First-principles data

At the DFT (LDA) level, parallel bilayer GaS sliding from the AbbA BccB to the AbbA CaaC configuration (P = 4 GPa along the layer normal, ABC notation starting at the bottom, uppercase for anion sites) (remark: the same calculation in r2SCAN+rVV10 missed its lab check) shows a domain wall (DW) width (shear type, Frenkel-Kontorova estimate) of 2.34 nm.